Calculated properties

We ran r2SCAN on a Ga dangling bond (backed by two As and one O) near the interface of Al2O3 on Ga-terminated GaAs(001) (0.8 Å into the GaAs from interface 1, the upper cation-terminated (001) face of GaAs against Al2O3, total charge +1, reaction: Ga-H + H on an anion → bare Ga + H2) (remark: one path at one site in one model; not checked against measurements) and found that its reactant-state energy relative to the separated neutral dangling bond, H₂ gas molecule and hole at the top of the GaAs valence band is -1.14 eV, its E_TS relative to isolated DB⁰ + H₂(g) + h⁺ at the GaAs VBM is -0.46 eV and its final-state energy relative to the isolated neutral dangling bond, gas-phase H₂ and a hole at the GaAs VBM is -0.53 eV.
When an As dangling bond bonded to three Ga in the HfO₂/GaAs(110) interfacial region (1.2 Å into the GaAs from interface 2, the lower (110) face of GaAs against HfO2, total charge +1, reaction: As-H + H in a bond of the channel → bare As + H2) is calculated with HSE06 (remark: one path at one site in one model; the bonds that change differ from those named; the H2 is bound to the site; a lower spin state wasn't relaxed; not checked against measurements), the reactant-state energy relative to the separated neutral dangling bond, H₂ gas molecule and hole at the top of the GaAs valence band is -1.21 eV.